Calculated properties

Within PBEsol, the neutral point defect Pt<sub>i</sub> in Pt<sub>2</sub>Te<sub>3</sub> (space group C2/m, no. 12) (30-atom cell, Pt-rich) (remark: doubtful: it includes the strain energy of another functional's geometry) is found to have a formation energy E<sub>f</sub> of 1.34 eV.